Calculations on the point defect Zr$_\text{i}$ in monoclinic ZrO$_{2}$ (space group P2$_{1}$/c, monoclinic) (charge -1, spin 1/2, about C1 symmetry, nucleus: Zr with 7 O at 2.04 to 2.34 Å, 4.19 Å from the atom with the most spin) with PBEsol on HSE06 geometries (remark: hardly checked against measurements for such a metal; much of the isotropic part may be the PAW potential's error; the isotropic part is numerically unsure by about 3 MHz; the orbital term is left out, and may be large; the isotropic part lacks core polarization) yield an isotropic ⁹¹Zr HFCC of -0.85 MHz.